DFT results

According to PET-MAD-S 1.6 (machine-learned potential), a Se-for-Te substitution in rock-salt tin(II) telluride [Fm3̄m] (1 in 16) has a substitution energy E_sub of -0.2 eV. According to MACE-MPA-0 (machine-learned potential), an In-for-Si substitution in diplatinum silicide [I4/mmm] (1 in 8) (remark: doubtful) has a substitution energy E_sub of 1.8 eV. According to DFT-PBE, Te substituting for As in zinc-blende GaAs [F-43m] (1 in 16) (remark: doubtful) has a substitution energy E_sub of 0.8 eV. At the DFT-PBEsol level, a W-for-Sc substitution (site 2 of 2) in Sc₆CdIn [P6̄m2] (1 in 18) shows a substitution energy E_sub of 1.1 eV.